Relaxed structures from a DFT study of interstitial H near the interface of amorphous HfO2 on monolayer WS2

They can include metastable forms and reference structures, such as a clean host or a free molecule. Learned potentials proposed many of the starting structures, and made any amorphous part.

A periodic cell (H9Hf46O96S32W16, charge -1), relaxed in r2SCAN+rVV10:
199
Lattice="12.6808 0 0 0 10.9819 0 0 0 19.6542" pbc="T T T"
S 1.321 1.513 1.501
S 4.474 1.52 1.506
S 7.637 1.515 1.478
S 10.839 1.519 1.499
S 6.058 4.249 1.502
S 9.25 4.236 1.502
S 12.425 4.24 1.497
S 2.897 4.253 1.534
S 1.329 6.998 1.491
S 4.468 7.012 1.523
S 7.644 6.992 1.48
S 10.83 6.981 1.462
S 2.911 9.756 1.495
S 6.059 9.759 1.515
S 9.245 9.763 1.476
S 12.433 9.754 1.462
W 9.23 0.602 3.032
W 9.238 6.083 3.037
W 12.418 6.083 3.042
W 1.322 8.83 3.046
W 7.651 8.827 3.039
W 10.844 8.823 3.011
W 2.895 0.599 3.071
W 6.065 0.602 3.067
W 12.417 0.587 3.055
W 1.313 3.33 3.089
W 4.487 3.339 3.083
W 7.652 3.339 3.053
W 10.836 3.34 3.074
W 2.901 6.088 3.084
W 6.068 6.087 3.06
W 4.485 8.839 3.076
S 1.299 1.489 4.627
S 4.482 1.506 4.644
S 7.656 1.511 4.622
S 10.797 1.485 4.608
S 6.081 4.264 4.628
S 9.238 4.263 4.621
S 12.41 4.274 4.632
S 1.31 7.005 4.626
S 4.496 7.006 4.638
S 7.662 7.006 4.609
S 10.819 7.003 4.583
S 2.892 9.746 4.633
S 6.084 9.747 4.632
S 9.253 9.727 4.559
S 12.413 9.724 4.592
S 2.908 4.255 4.657
H 9.197 10.249 6.69
O 12.311 2.416 6.767
H 11.262 7.308 7.055
O 2.464 1.89 7.176
H 9.139 3.409 7.214
O 12.146 7.39 7.436
O 11.947 10.636 7.39
O 9.253 10.882 7.414
H 6.314 5.382 7.459
Hf 10.91 1.309 7.637
O 1.56 4.659 7.646
O 6.719 6.26 7.576
O 3.617 6.553 7.57
O 5.336 3.816 7.757
O 4.317 9.685 7.858
O 9.084 2.8 7.97
O 1.921 9.633 7.999
Hf 0.947 2.726 8.223
Hf 3.587 4.655 8.22
Hf 3.067 0.419 8.327
O 5.146 1.027 8.283
O 11.114 4.785 8.445
O 7.551 8.965 8.459
Hf 12.658 9.201 8.453
Hf 0.144 5.734 8.641
Hf 6.555 2.527 8.69
Hf 3.29 8.093 8.695
H 11.893 2.236 8.942
Hf 5.961 10.162 8.887
O 1.336 7.396 9.136
O 7.477 0.655 9.272
O 1.203 1.02 9.296
Hf 7.215 7.044 9.271
O 9.128 6.344 9.403
O 10.682 8.785 9.414
Hf 9.113 10.062 9.396
O 10.448 0.642 9.549
O 3.024 3.132 9.517
O 7.47 4.306 9.572
O 5.29 7.98 9.623
Hf 9.597 4.324 9.683
O 0.733 4.176 10.082
O 3.619 5.553 10.075
O 3.212 0.038 10.345
O 0.454 9.612 10.397
O 12.149 6.491 10.462
O 5.908 2.496 10.553
O 11.089 3.197 10.781
O 8.415 8.482 10.838
O 5.819 10.492 10.836
Hf 10.184 7.328 10.938
O 3.075 8.173 10.874
O 8.544 2.601 11.059
O 6.551 6.179 11.089
Hf 1.185 0.438 11.2
Hf 0.899 7.823 11.23
Hf 2.688 3.979 11.287
O 8.828 10.866 11.349
Hf 10.309 1.505 11.368
O 10.204 5.34 11.444
Hf 4.623 6.768 11.382
Hf 7.084 1.032 11.465
Hf 6.811 4.129 11.56
Hf 12.141 4.689 11.731
Hf 4.042 10.043 11.869
O 1.465 5.564 11.983
O 1.764 2.242 12.094
O 12.051 0.703 12.246
O 4.826 4.439 12.19
O 11.614 8.201 12.151
O 5.304 8.483 12.484
O 2.085 10.203 12.536
Hf 8.228 9.265 12.76
O 9.239 7.372 13.015
O 4.531 0.501 13.087
O 6.79 2.431 13.064
O 8.159 4.648 13.06
O 1.462 7.878 13.113
O 7.148 10.87 13.244
O 3.736 6.559 13.266
O 9.781 1.639 13.354
O 12.309 3.559 13.425
O 9.932 9.791 13.542
O 2.733 4.023 13.614
O 12.16 6.116 13.69
Hf 1.771 6.057 14.04
Hf 11.025 7.922 14.072
Hf 11.168 0.32 14.177
Hf 1.327 2.567 14.153
O 6.01 5.942 14.232
Hf 8.517 2.989 14.298
Hf 4.589 4.474 14.393
Hf 8.047 6.258 14.419
Hf 5.057 7.765 14.37
O 7.199 8.303 14.447
Hf 1.6 9.433 14.429
Hf 5.862 0.86 14.471
O 12.234 9.546 14.6
O 1.713 0.521 14.7
O 3.556 9.073 14.872
O 4.759 2.514 15.103
Hf 11.552 4.755 15.223
O 9.991 6.161 15.165
O 12.439 1.731 15.378
O 0.929 4.541 15.36
O 1.378 7.503 15.445
O 10.173 3.247 15.49
O 7.825 4.506 15.542
O 3.383 5.706 15.54
O 7.508 1.772 15.558
O 5.706 10.255 15.696
O 10.177 0.509 15.856
O 9.897 8.699 15.925
O 2.27 2.585 16.122
O 5.243 7.76 16.406
O 11.982 6.516 16.471
O 7.846 6.902 16.512
O 5.295 4.469 16.633
Hf 7.094 8.867 16.622
Hf 1.29 0.706 16.746
O 1.644 9.654 16.692
Hf 3.9 9.488 16.882
Hf 11.221 2.064 17.068
Hf 4.242 2.475 17.088
Hf 10.161 7.095 17.14
O 11.823 4.058 17.202
O 8.07 10.507 17.22
O 3.354 0.519 17.303
Hf 1.232 3.97 17.32
Hf 0.827 7.704 17.3
Hf 7.192 5.044 17.352
Hf 10.254 10.162 17.405
O 12.07 0.108 17.453
Hf 7.743 1.542 17.521
Hf 3.807 5.959 17.479
O 3.067 7.888 17.841
O 5.795 1.559 17.915
O 1.626 5.899 17.911
O 0.562 2.197 18.04
O 11.594 8.45 17.972
O 3.252 3.971 18.09
O 9.742 1.263 18.229
O 7.824 3.419 18.183
O 5.655 9.404 18.177
O 9.172 5.637 18.257
O 8.938 8.479 18.298
O 5.672 6.076 18.552
H 5.854 10.27 18.564
H 9.549 4.843 18.654
H 5.831 6.907 19.017
H 8.8 8.275 19.228

A periodic cell (H9Hf46O96S32W16, charge -1), relaxed in r2SCAN+rVV10:
199
Lattice="12.6808 0 0 0 10.9819 0 0 0 19.6542" pbc="T T T"
S 1.617 0.84 1.503
S 4.764 0.846 1.54
S 7.913 0.84 1.497
S 11.112 0.839 1.485
S 0.044 3.594 1.482
S 3.199 3.584 1.548
S 6.326 3.604 1.528
S 9.518 3.598 1.476
S 1.632 6.321 1.509
S 7.909 6.344 1.531
S 11.116 6.335 1.479
S 0.041 9.07 1.472
S 3.222 9.084 1.528
S 4.75 6.335 1.594
S 6.353 9.063 1.56
S 9.525 9.077 1.551
W 7.936 2.681 3.05
W 11.119 2.691 3.03
W 0.025 5.421 3.049
W 0.022 10.898 3.048
W 1.602 2.667 3.081
W 4.771 2.672 3.114
W 3.18 5.411 3.12
W 6.354 5.417 3.117
W 9.523 5.423 3.05
W 1.619 8.158 3.053
W 4.772 8.165 3.135
W 7.939 8.158 3.114
W 11.141 8.158 3.054
W 3.181 10.906 3.097
W 6.349 10.908 3.097
W 9.519 10.926 3.062
S 1.57 0.829 4.636
S 7.939 0.866 4.625
S 11.111 0.874 4.587
S 0.011 3.603 4.61
S 9.537 3.59 4.606
S 1.58 6.345 4.645
S 11.113 6.324 4.605
S 0.047 9.064 4.593
S 9.558 9.081 4.629
S 4.763 0.835 4.672
S 3.174 3.58 4.675
S 6.378 3.576 4.662
S 4.77 6.323 4.694
S 7.965 6.322 4.662
S 3.165 9.075 4.667
S 6.366 9.086 4.691
H 9.032 10.126 6.722
O 11.794 10.163 6.816
H 11.132 7.443 7.028
H 8.828 3.344 7.111
O 2.35 2.099 7.182
O 12.039 2.449 7.297
H 6.237 5.631 7.417
O 12.011 7.477 7.418
O 9.151 10.842 7.357
Hf 11.027 0.808 7.548
O 1.505 4.877 7.617
O 6.588 6.523 7.579
O 3.523 6.831 7.564
O 5.235 4.077 7.737
O 4.226 9.92 7.858
O 8.507 3.232 8.014
O 1.826 9.908 8.027
Hf 3.523 4.947 8.235
O 5.057 1.26 8.276
Hf 0.971 2.966 8.288
Hf 3.015 0.648 8.354
O 11.005 4.963 8.41
Hf 12.595 9.303 8.417
O 7.431 9.13 8.514
Hf 0.026 5.912 8.612
Hf 6.451 2.796 8.673
Hf 3.194 8.347 8.715
H 12.15 0.124 8.817
Hf 5.873 10.369 8.904
O 1.227 7.605 9.096
O 7.365 0.843 9.257
Hf 7.097 7.17 9.331
O 10.202 0.934 9.408
O 1.16 1.376 9.423
O 9.052 6.576 9.377
O 10.599 9.017 9.437
Hf 8.963 10.222 9.43
O 2.98 3.386 9.512
Hf 9.446 4.528 9.601
O 5.179 8.198 9.648
O 7.274 4.715 9.664
O 0.665 4.37 10.054
O 3.538 5.798 10.093
O 3.134 0.232 10.344
O 12.054 6.67 10.438
O 0.441 9.791 10.441
O 5.835 2.741 10.561
O 11.043 3.368 10.604
Hf 10.097 7.51 10.941
O 2.961 8.398 10.882
O 8.331 8.681 10.866
O 5.744 10.71 10.852
O 8.454 2.861 10.976
Hf 1.08 0.612 11.242
O 6.436 6.469 11.227
Hf 0.808 8.002 11.23
O 8.739 0.112 11.342
Hf 10.198 1.735 11.272
Hf 2.636 4.189 11.317
Hf 6.989 1.268 11.448
O 10.113 5.499 11.411
Hf 4.501 7.027 11.412
Hf 6.693 4.385 11.602
Hf 12.045 4.847 11.668
Hf 3.966 10.297 11.898
O 1.37 5.759 11.979
O 1.692 2.462 12.118
O 11.526 8.391 12.138
O 11.927 0.918 12.181
O 4.7 4.642 12.211
O 5.184 8.736 12.522
O 2.041 10.457 12.592
Hf 8.138 9.49 12.77
O 9.163 7.591 13.021
O 4.476 0.789 13.062
O 6.73 2.665 13.059
O 8.085 4.886 13.07
O 1.371 8.114 13.113
O 7.07 0.123 13.243
O 9.698 1.908 13.28
O 3.637 6.79 13.294
O 12.217 3.784 13.395
O 9.849 10.027 13.52
O 2.638 4.264 13.642
O 12.087 6.354 13.715
Hf 1.662 6.286 14.042
Hf 11.061 0.573 14.131
Hf 10.948 8.153 14.065
Hf 1.244 2.799 14.159
Hf 8.441 3.226 14.285
O 5.915 6.167 14.257
Hf 4.489 4.71 14.426
Hf 7.96 6.491 14.422
Hf 4.965 7.995 14.396
Hf 1.512 9.663 14.446
Hf 5.792 1.1 14.474
O 7.109 8.534 14.452
O 12.147 9.805 14.565
O 1.644 0.757 14.722
O 3.467 9.301 14.901
O 4.679 2.748 15.12
Hf 11.462 4.991 15.221
O 9.905 6.391 15.167
O 12.353 1.966 15.358
O 0.832 4.766 15.363
O 10.093 3.474 15.477
O 7.743 4.737 15.545
O 1.272 7.738 15.451
O 7.425 2.019 15.554
O 3.285 5.947 15.567
O 5.615 10.498 15.697
O 10.084 0.755 15.818
O 9.825 8.931 15.893
O 2.191 2.826 16.135
O 5.162 8.013 16.43
O 11.886 6.742 16.489
O 7.769 7.138 16.511
Hf 7.004 9.107 16.638
O 5.206 4.701 16.655
O 1.553 9.885 16.708
Hf 1.208 0.939 16.752
Hf 3.812 9.726 16.902
Hf 11.137 2.293 17.05
Hf 4.157 2.712 17.105
Hf 10.063 7.332 17.132
O 11.733 4.284 17.203
O 7.988 10.759 17.173
O 3.268 0.756 17.325
Hf 1.14 4.203 17.325
Hf 0.726 7.938 17.306
O 11.979 0.336 17.422
Hf 7.122 5.276 17.352
Hf 10.164 10.399 17.36
Hf 7.663 1.783 17.512
Hf 3.719 6.192 17.499
O 5.716 1.8 17.928
O 1.524 6.138 17.905
O 2.98 8.119 17.856
O 0.473 2.421 18.039
O 11.475 8.688 17.972
O 3.158 4.218 18.111
O 9.662 1.496 18.214
O 7.75 3.652 18.191
O 9.111 5.852 18.245
O 5.566 9.688 18.199
O 8.804 8.732 18.255
O 5.624 6.346 18.525
H 9.499 5.058 18.629
H 5.749 10.574 18.552
H 5.785 7.181 18.982
H 8.735 8.629 19.212

A periodic cell (H9Hf46O96S32W16, charge +1), relaxed in r2SCAN+rVV10:
199
Lattice="12.6808 0 0 0 10.9819 0 0 0 19.6542" pbc="T T T"
S 1.331 1.388 1.517
S 4.486 1.394 1.522
S 7.656 1.39 1.499
S 10.849 1.396 1.527
S 2.909 4.13 1.54
S 6.071 4.13 1.507
S 9.264 4.116 1.509
S 12.435 4.122 1.508
S 1.34 6.876 1.501
S 4.477 6.894 1.534
S 7.657 6.878 1.487
S 10.845 6.864 1.473
S 2.924 9.638 1.509
S 6.072 9.639 1.528
S 12.444 9.635 1.478
S 9.258 9.651 1.501
W 9.249 5.964 3.044
W 10.858 8.702 3.027
W 2.906 0.476 3.089
W 6.078 0.48 3.084
W 9.245 0.485 3.067
W 12.428 0.462 3.074
W 1.325 3.214 3.095
W 4.499 3.219 3.091
W 7.664 3.221 3.063
W 10.848 3.226 3.088
W 2.912 5.965 3.091
W 6.081 5.967 3.066
W 12.431 5.963 3.057
W 1.335 8.707 3.057
W 4.497 8.718 3.089
W 7.662 8.707 3.054
S 1.306 1.374 4.641
S 7.662 1.399 4.641
S 10.824 1.38 4.645
S 6.093 4.145 4.635
S 9.247 4.147 4.63
S 12.426 4.156 4.643
S 1.325 6.883 4.636
S 4.509 6.881 4.645
S 7.674 6.883 4.615
S 10.828 6.879 4.593
S 2.904 9.62 4.645
S 6.097 9.624 4.648
S 9.265 9.599 4.577
S 12.428 9.598 4.604
S 4.494 1.388 4.655
S 2.92 4.135 4.663
H 9.083 10.124 6.672
H 11.289 7.389 6.954
H 9.011 3.388 7.164
O 2.368 1.82 7.278
O 12.055 2.637 7.304
O 11.986 10.695 7.315
H 6.297 5.401 7.394
O 12.152 7.479 7.379
O 9.218 10.769 7.378
Hf 10.784 1.198 7.595
O 6.704 6.268 7.557
O 3.647 6.601 7.63
O 1.614 4.752 7.658
O 5.323 3.829 7.815
O 4.393 9.704 7.768
O 8.928 2.823 7.953
O 1.96 9.779 8.003
O 5.267 1.034 8.17
Hf 3.28 0.438 8.262
Hf 1.054 2.849 8.327
Hf 3.621 4.738 8.323
O 11.022 4.973 8.39
Hf 0.004 9.253 8.398
O 7.633 8.9 8.482
Hf 6.639 2.579 8.643
Hf 0.118 5.814 8.619
Hf 3.277 8.193 8.639
Hf 6.058 10.124 8.808
O 1.312 7.513 9.088
O 7.517 0.628 9.278
Hf 7.203 6.966 9.281
O 10.743 8.82 9.432
Hf 9.139 10.021 9.416
O 10.417 0.728 9.486
O 9.133 6.423 9.452
O 0.407 1.503 9.631
O 2.954 3.184 9.58
O 7.464 4.437 9.572
Hf 9.583 4.418 9.614
O 5.333 8.055 9.577
O 0.572 4.284 9.954
H 11.938 2.659 10.117
O 3.012 0.258 10.247
O 3.726 5.544 10.196
O 0.445 9.759 10.325
O 5.965 2.526 10.496
O 12.215 6.581 10.501
O 11.193 3.107 10.604
O 5.696 10.579 10.701
O 3.077 8.32 10.757
O 8.47 8.522 10.882
O 8.593 2.663 11.022
Hf 10.237 7.333 10.986
O 6.497 6.216 11.146
Hf 1.076 0.579 11.226
Hf 0.881 8.018 11.205
Hf 4.625 6.989 11.337
Hf 7.04 1.016 11.417
Hf 10.218 1.469 11.421
O 10.288 5.275 11.378
O 8.851 10.897 11.351
Hf 2.963 3.961 11.479
Hf 6.841 4.143 11.585
Hf 12.257 4.738 11.734
Hf 3.971 10.214 11.807
O 1.561 5.403 12.011
O 1.812 2.295 12.149
O 11.643 8.299 12.17
O 11.996 0.742 12.289
O 4.894 4.213 12.31
O 5.182 8.652 12.495
O 2.032 10.213 12.484
Hf 8.278 9.268 12.8
O 4.54 0.643 12.995
O 6.867 2.399 13.028
O 9.306 7.362 13.012
O 8.191 4.66 13.051
O 1.519 7.864 13.052
O 3.781 6.558 13.169
O 7.088 10.825 13.156
O 9.767 1.646 13.37
O 12.301 3.553 13.396
O 12.178 6.115 13.605
O 9.957 9.812 13.579
O 2.81 4.014 13.722
Hf 1.837 6.068 14.028
Hf 11.072 7.919 14.119
Hf 11.19 0.336 14.23
Hf 1.342 2.591 14.189
O 6.02 5.968 14.217
Hf 8.518 3.004 14.324
Hf 5.884 0.871 14.446
Hf 8.054 6.271 14.412
Hf 5.051 7.786 14.356
O 7.2 8.303 14.401
Hf 1.621 9.443 14.404
Hf 4.663 4.462 14.49
O 12.259 9.564 14.621
O 1.71 0.537 14.693
O 3.565 9.111 14.873
O 4.789 2.481 15.156
Hf 11.563 4.764 15.178
O 9.985 6.135 15.154
O 0.944 4.564 15.34
O 12.44 1.757 15.396
O 1.413 7.531 15.395
O 7.502 1.761 15.55
O 10.178 3.261 15.486
O 7.78 4.513 15.527
O 3.446 5.81 15.509
O 5.73 10.278 15.665
O 10.163 0.54 15.876
O 9.899 8.704 15.918
O 2.264 2.59 16.145
O 11.979 6.629 16.309
O 5.256 7.798 16.383
O 7.857 6.915 16.489
O 5.288 4.487 16.63
Hf 7.099 8.882 16.624
O 1.645 9.668 16.675
Hf 1.278 0.718 16.755
Hf 3.904 9.505 16.884
Hf 11.212 2.099 17.087
Hf 4.238 2.459 17.128
Hf 10.164 7.096 17.127
O 11.819 4.125 17.173
O 8.079 10.518 17.215
O 3.344 0.529 17.326
Hf 1.224 3.992 17.319
Hf 0.824 7.74 17.256
O 12.066 0.117 17.448
Hf 7.202 5.065 17.359
Hf 10.249 10.174 17.416
Hf 7.742 1.547 17.529
Hf 3.804 5.987 17.479
O 3.074 7.91 17.83
O 1.603 5.935 17.858
O 5.802 1.568 17.951
O 0.525 2.228 18.039
O 11.596 8.431 17.97
O 3.242 4.006 18.076
O 9.743 1.275 18.243
O 7.839 3.43 18.157
O 5.665 9.432 18.161
O 9.164 5.654 18.256
O 8.935 8.484 18.277
O 5.676 6.088 18.533
H 5.861 10.291 18.565
H 9.536 4.872 18.682
H 5.839 6.875 19.067
H 8.801 8.286 19.21

A periodic cell (H9Hf46O96S32W16, net moment 1 μB), relaxed in r2SCAN+rVV10:
199
Lattice="12.6808 0 0 0 10.9819 0 0 0 19.6542" pbc="T T T"
S 7.656 1.183 1.429
S 10.883 1.149 1.548
S 1.366 1.162 1.519
S 4.51 1.172 1.518
S 2.936 3.906 1.544
S 6.096 3.92 1.496
S 9.306 3.904 1.495
S 12.471 3.901 1.512
S 1.378 6.649 1.516
S 10.887 6.641 1.477
S 4.506 6.675 1.548
S 7.702 6.676 1.499
S 2.97 9.412 1.52
S 6.124 9.401 1.531
S 12.503 9.395 1.494
S 9.323 9.435 1.552
W 7.689 2.986 3.037
W 9.287 5.747 3.048
W 12.497 0.21 3.08
W 2.937 0.253 3.094
W 6.12 0.269 3.066
W 9.182 0.329 3.066
W 1.36 2.987 3.102
W 4.53 3.001 3.087
W 10.883 3.006 3.08
W 2.946 5.737 3.1
W 12.46 5.739 3.069
W 6.122 5.75 3.066
W 10.942 8.45 3.053
W 1.386 8.478 3.074
W 4.543 8.502 3.101
W 7.706 8.493 3.08
S 4.532 1.168 4.647
S 10.856 1.155 4.638
S 6.133 3.92 4.622
S 9.277 3.92 4.616
S 12.457 3.928 4.642
S 10.863 6.64 4.622
S 4.553 6.656 4.645
S 7.715 6.661 4.624
S 9.321 9.414 4.594
S 12.494 9.366 4.621
S 1.348 1.151 4.656
S 7.642 1.203 4.655
S 2.956 3.911 4.668
S 1.364 6.652 4.652
S 2.955 9.398 4.66
S 6.137 9.417 4.657
H 8.366 3.064 6.609
H 8.943 10.409 6.585
H 11.247 7.38 6.989
H 8.383 1.59 7.242
O 9.157 0.039 7.308
O 2.452 2.006 7.259
O 12.102 10.517 7.251
Hf 11.028 1.053 7.444
O 8.257 2.563 7.442
O 12.122 2.619 7.384
H 6.293 5.549 7.429
O 12.089 7.433 7.46
O 6.693 6.409 7.63
O 3.63 6.727 7.556
O 1.55 4.796 7.657
O 5.248 3.998 7.752
O 4.308 9.793 7.866
O 1.92 9.716 8.055
Hf 3.547 4.878 8.239
Hf 3.041 0.468 8.336
O 5.074 1.123 8.307
Hf 1.11 2.873 8.406
O 10.984 4.896 8.503
O 7.572 9.111 8.477
Hf 0.015 9.159 8.53
Hf 0.056 5.794 8.643
Hf 6.358 2.667 8.681
Hf 3.291 8.213 8.73
Hf 5.948 10.269 8.906
O 1.316 7.469 9.122
O 7.457 0.782 9.263
O 1.024 1.121 9.346
Hf 7.209 7.193 9.299
O 10.473 0.857 9.365
O 10.687 8.966 9.441
Hf 9.087 10.202 9.408
O 9.105 6.503 9.515
O 3.017 3.285 9.561
O 7.493 4.369 9.551
O 5.305 8.161 9.65
Hf 9.582 4.51 9.843
O 0.715 4.309 10.082
O 3.615 5.725 10.097
O 3.171 0.176 10.341
O 0.496 9.677 10.439
O 12.135 6.615 10.462
O 5.878 2.618 10.602
O 11.148 3.309 10.726
O 5.814 10.651 10.84
O 3.073 8.294 10.892
O 8.427 8.662 10.865
Hf 10.201 7.486 10.997
O 8.592 2.741 11.051
O 6.54 6.296 11.079
O 8.892 0.052 11.308
Hf 1.184 0.542 11.253
Hf 10.344 1.63 11.33
Hf 0.925 7.893 11.278
Hf 2.776 4.117 11.375
Hf 4.627 6.916 11.429
Hf 7.109 1.177 11.455
O 10.243 5.466 11.52
Hf 6.793 4.25 11.568
Hf 12.184 4.795 11.765
Hf 4.056 10.193 11.884
O 1.494 5.674 12.004
O 1.792 2.371 12.107
O 12.049 0.804 12.211
O 4.808 4.579 12.184
O 11.652 8.322 12.178
O 5.304 8.635 12.497
O 2.117 10.329 12.569
Hf 8.251 9.404 12.799
O 8.158 4.784 13.036
O 9.272 7.507 13.016
O 4.555 0.64 13.091
O 6.814 2.569 13.052
O 1.487 8.002 13.145
O 7.183 0.041 13.221
O 9.833 1.801 13.307
O 3.755 6.701 13.301
O 12.339 3.666 13.428
O 9.962 9.932 13.534
O 2.769 4.151 13.65
O 12.194 6.232 13.702
Hf 1.792 6.188 14.088
Hf 11.055 8.048 14.112
Hf 11.189 0.468 14.18
Hf 1.362 2.692 14.188
O 6.024 6.091 14.226
Hf 8.539 3.121 14.293
Hf 8.068 6.387 14.419
Hf 5.089 7.928 14.403
O 7.231 8.433 14.447
Hf 5.888 0.987 14.486
Hf 4.617 4.625 14.47
Hf 1.615 9.561 14.464
O 12.253 9.693 14.599
O 1.736 0.651 14.718
O 3.564 9.192 14.904
O 4.78 2.632 15.116
Hf 11.568 4.879 15.246
O 10.01 6.28 15.161
O 12.459 1.864 15.383
O 0.947 4.66 15.377
O 7.536 1.898 15.545
O 10.189 3.372 15.486
O 7.83 4.631 15.518
O 1.373 7.634 15.472
O 3.386 5.846 15.576
O 5.727 10.348 15.657
O 10.189 0.645 15.838
O 9.945 8.812 15.902
O 2.288 2.712 16.143
O 5.26 7.884 16.437
O 11.986 6.644 16.482
O 7.875 7.025 16.503
O 5.308 4.608 16.606
Hf 7.105 8.988 16.667
O 1.65 9.779 16.715
Hf 1.303 0.832 16.77
Hf 3.907 9.612 16.913
Hf 11.237 2.189 17.08
Hf 4.255 2.592 17.102
O 11.84 4.182 17.211
Hf 10.166 7.218 17.157
O 8.096 10.638 17.158
O 3.367 0.644 17.314
Hf 1.25 4.095 17.347
Hf 0.828 7.831 17.333
O 12.081 0.23 17.439
Hf 7.227 5.163 17.352
Hf 10.266 10.287 17.387
Hf 7.764 1.66 17.524
Hf 3.825 6.094 17.52
O 5.812 1.664 17.89
O 1.633 6.028 17.918
O 3.076 8.015 17.862
O 11.582 8.573 17.983
O 0.574 2.318 18.052
O 3.277 4.107 18.096
O 9.759 1.375 18.218
O 7.844 3.531 18.162
O 9.187 5.737 18.242
O 5.662 9.603 18.172
O 8.913 8.615 18.263
O 5.716 6.15 18.541
H 5.837 10.486 18.537
H 9.561 4.98 18.709
H 5.893 6.832 19.199
H 8.838 8.583 19.227
